DFT results

With hybrid DFT (HSE06), we obtain for a silicon vacancy close to the Si(001)/Al$_2$O$_3$ interface (0.2 Å into the Si from interface 1, the upper (001) face of Si against Al2O3, at a site bonded to 2 O + 2 Si) (remark: one site in one model; one charge is only metastable; includes a wider rearrangement of the stack; the carrier is trapped on other atoms nearby; its rebonding leaves an atom further out short of a bond; this method missed its lab check; includes rebonding) a mass-weighted distortion ΔQ (0/-2) of 14.8 amu^½ Å.

Calculations on N on O's site in alpha-quartz GeO2 (P3121) (net spin 1 μB at charge 0 and 0 μB at charge -1) with DFT (r2SCAN) yield a total mass-weighted distortion ΔQ (0/-1) of 2.60 amu^½ Å and a maximum displacement of any atom between the q = 0 and q = -1 geometries of 0.16 angstrom.

Calculations on Ir on Sn's site in rutile SnO2 (P42/mnm) (net spin 2 μB at charge +1 and 1 μB at charge 0) with DFT (r2SCAN) yield a total mass-weighted distortion ΔQ (+1/0) of 1.12 amu^½ Å and a maximum displacement of any atom between the q = +1 and q = 0 geometries of 0.04 angstrom.

With DD-r2SCAN, we obtain for vanadium (V, which isn't a vacancy) on Y's site in cubic Y2O3 (Ia-3) (on the Y site with 6 O neighbours at a mean 2.28 Å, net spin 1 μB at charge +3 and 0 μB at charge +2) a total mass-weighted distortion ΔQ (+3/+2) of 3.17 amu^½ Å and a maximum displacement of any atom between the q = +3 and q = +2 geometries of 0.22 angstrom.

With hybrid DFT (HSE06), we obtain for a pair made of substitutional Au and a Li interstitial in silicon (Si) (net magnetization 1 μB (q = -1), 0 μB (q = -2)) a total mass-weighted distortion ΔQ (-1/-2) of 1.67 amu^½ Å and a maximum displacement of any atom between the q = -1 and q = -2 geometries of 0.09 angstrom.

With DFT (r2SCAN), we obtain for a vacancy of Zn in ZnTe (F-43m) (net spin 1 μB at charge -1 and 0 μB at charge -2) (remark: depends on the cell's size) a total mass-weighted distortion ΔQ (-1/-2) of 1.67 amu^½ Å and a maximum displacement of any atom between the q = -1 and q = -2 geometries of 0.07 angstrom.

With DD-r2SCAN, we obtain for interstitial Al in alpha-Al2O3 (R-3c) (net spin 0 μB at charge +1 and 1 μB at charge 0, in a metastable form at charge +1) a total mass-weighted distortion ΔQ (+1/0) of 2.97 amu^½ Å and a maximum displacement of any atom between the q = +1 and q = 0 geometries of 0.47 angstrom.

Calculations on C on Si's site near the interface of Al2O3 on 4H-SiC(0001) (1.0 Å into the 4H-SiC from interface 1, the Si face, (0001), of 4H-SiC against Al2O3, at a site bonded to 3 C + 1 O) with hybrid DFT (HSE06) (remark: one site in one model; one charge is only metastable; includes a wider rearrangement of the stack; this method missed its lab check; includes rebonding) yield a mass-weighted distortion ΔQ (+2/0) of 13.8 amu^½ Å.